r2SCAN+rVV10 shifted to the HSE06 gap predicts that C2H9B3Cl2N4 in No. 2 has a static refractive index n(0) of 1.64, a high-frequency dielectric constant ε_∞ of 2.68, an optical constant n at 589 nm of 1.66, a Δn (long-wavelength limit) of 0.065, an optical birefringence at 589 nm of 0.067 and an Abbe number of 47. r2SCAN shifted to the HSE06 gap predicts that NaSmSiO4 in No. 62 has a RI at 589 nm (along a) of 1.72, a n_b(589 nm) of 1.70 and a c-axis refractive index at 589 nm of 1.68. r2SCAN+U predicts that RbK3Mn2F12 in No. 115 has an E_f of -2.93 eV per atom. GW (G₀W₀@r2SCAN) predicts that Ba2SeS in No. 166 has a calculated bandgap energy of 3.66 eV.